beta-CsSnI3: calculated and measured properties

Lattice constant a: calculated: GGA-PBE 8.748 Å; r²SCAN 8.672 Å | experiment: 8.718 Å (tetragonal perovskite, 350 K); 8.772 Å (β, tetragonal, phase stable between 351 and 426 K)
Lattice constant c: calculated: r²SCAN 6.336 Å; GGA-PBE 6.392 Å | experiment: 6.191 Å (tetragonal perovskite, 350 K); 6.261 Å (β, tetragonal, phase stable between 351 and 426 K)